With r²SCAN, we obtain for tetragonal ScCr₂Ga₄ [I4/mmm] a G-modulus of 61.8 GPa, a tensile modulus of 151 GPa, a Poisson coefficient of 0.22, a crystallographic density D_x of 6.42 g cm⁻³, a bulk modulus −V(∂P/∂V) of 89.1 GPa and a universal anisotropy of 0.22.
Calculations on tetragonal Y₄Pt [I4/m] with r²SCAN yield a G-modulus of 22.7 GPa, a tensile modulus of 59.6 GPa, a Poisson coefficient of 0.31, a crystallographic density D_x of 6.40 g cm⁻³, a bulk modulus −V(∂P/∂V) of 52.3 GPa and a universal anisotropy of 3.6.